First-principles data

| Formula | Symmetry | System | Functional | Remark | Result |
|---|---|---|---|---|---|
| tetragonal WCuAl4 | No. 123 | - | DFT (PBEsol) | - | DOS within ~0.2 eV of E_F 0.401 states/eV per atom; isotropically averaged Drude plasma energy 4.430 eV; ab-plane unscreened plasma frequency 4.348 eV; unscreened plasma frequency along c 4.590 eV; ρ × λ (directional average) 15.78 10⁻¹⁶ Ω m²; basal-plane resistivity scaling figure of merit (ρ_0λ) 15.93 10⁻¹⁶ Ω m² |
| orthorhombic RuPt3 | No. 47 | - | r2SCAN+rVV10 | - | DOS within ~0.2 eV of E_F 1.242 states/eV per atom; average v_F 3.566 10⁵ m/s |
| orthorhombic Cu2HgGeSe2Te2 | No. 42 | - | DFT (LDA) | - | DOS within ~0.2 eV of E_F 0.104 states/eV per atom |
| 1T-SiTe2 | P-3m1 | +2% uniaxial strain along [11-20], other dimensions held | BEEF-vdW | doubtful | DOS within ~0.2 eV of E_F 0.479 states/eV per atom |